Calculated properties

Pb2CdS2Se (P3m1), indium atom occupying a cadmium lattice site, sublattice concentration 1/4
functional: SevenNet-0 (machine-learned potential)
substitution energy: 0.0 eV

TiMo3C2N2 (P-3m1), germanium atom occupying a carbon lattice site, sublattice concentration 1/8
functional: r2SCAN
density of states within about 0.4 eV of the Fermi level: 0.348 states/eV per atom